Computed values

- Br<sub>2</sub>CdO<sub>2</sub>PbSr [Cm]: HSE06 heat of formation -1.66 eV per atom